cooperite (PtS), Lu atom occupying a Pt lattice site, site fraction 1/16 | optB88-vdW (remark: doubtful: it includes the strain energy of another functional's geometry) | substitution energy -2.78 eV
Ca2MgCu3As4 [P-4m2], Au substituting for Cu (4-fold site), 1 in 12 | mBEEF (remark: doubtful: it includes the strain energy of another functional's geometry) | substitution energy -0.37 eV
PtLa4SeTeS [Imma, no. 74] | GGA-PBEsol | heat of formation -1.62 eV/atom
Li4Cu [I4/m, no. 87] | MACE-MPA-0 (machine-learned potential) | volume per atom 16.3 Å³/atom
MoVO5 [P4/n, no. 85], Fe atom occupying a vanadium lattice site, site fraction 1/4 | r2SCAN+rVV10 | a-axis lattice constant 6.567 angstrom | mean dopant–nearest-neighbour distance 1.759 angstrom
CuMo [P4/mmm, no. 123], W atom occupying a Mo lattice site, site fraction 1/16 | r²SCAN | density of states within about 0.4 eV of the Fermi energy 0.661 states/eV per atom
CuHf2Si4 [Cmcm, no. 63], (001) surface, 9.1 Å thick | BEEF-vdW | density of states within about 0.2 eV of the Fermi energy 0.448 states/eV per atom
Ga2PdBa2 [C2/m, no. 12] | HSE | density of states within about 0.2 eV of the Fermi energy 0.555 states/eV per atom
Sc4SiTe3 [I4/mmm, no. 139], (100) surface, 14.2 Å thick | r²SCAN | work function 3.38 eV
NiSc5Mg4 [P4/mmm, no. 123] | SevenNet-0 (machine-learned potential) (remark: doubtful: it relaxed to a cell whose proportions differ from the given one's by over 8%) | elastic tensor component C44 22.31 GPa | Poisson's ratio νH in the Hill approximation 0.404 | polycrystalline longitudinal sound velocity 4.902 km s⁻¹ | vt (polycrystal) 1.967 km s⁻¹ | θD from the mean sound velocity 237.3 K
ZrIn2F6 [C2/m, no. 12], (010) surface, 7.7 Å thick | GGA-PBEsol | conduction band minimum below the vacuum level 3.47 eV
Ga5Al3P2Sb6 [Pm, no. 6] | r²SCAN | E_mix (ref. Ga4PSb3 and Al4PSb3, both R3m) 3.286 meV per atom